Computed values

Crystal & System & Functional & Remark & O 1s binding energy shift without final-state effects, relative to the O average in the defect-free film [eV] & Defect-induced initial-state shift in the O 1s binding energy of the same atom [eV] \\
\hline
amorphous InGaZnO_x (In/Ga/Zn molar ratio 3/2/1) & O atom (bonded to 3 In and 1 Ga; 2.95 Å from the defect) at an O vacancy holding two H (charge 0; as two H on metals; the missing O was bonded to 2 In and 1 Ga; nearest metals Ga at 2.0 Å, In at 2.0 Å, In at 2.2 Å, Ga at 3.2 Å and Ga at 3.4 Å) & r2SCAN & not checked against measurements; a learned potential made the glass; with the core hole its sign may differ & 0.24 & 0.22 \\